HSE06 run on Y4Co4InGa (C2) (remark: doubtful) finished: ΔE_f = -0.4 eV/atom
HSE06 run on Ni₂InBi₃ (#132) finished: ΔE_f = 0.0 eV/atom
PBEsol run on MnFePtNi₃ (#99) finished: ΔE_f = 0.0 eV/atom
r2SCAN+D3(BJ)-ATM run on Mg₃Au₂In (#123) (remark: doubtful: it includes the strain energy of another functional's geometry) finished: ΔE_f = -0.5 eV/atom
r2SCAN run on Ta5Pt (Cmmm) finished: ΔE_f = -0.2 eV/atom
PBEsol run on MnPt₃ (#194) finished: ΔE_f = -0.2 eV/atom
PET-MAD-S 1.6 (machine-learned potential) run on PdPt2F9 (P321) finished: ΔE_f = -1.4 eV/atom
PBEsol run on ordered BaSi₀.₅Ge₁.₅ (#44) finished: ΔE_f = -0.5 eV/atom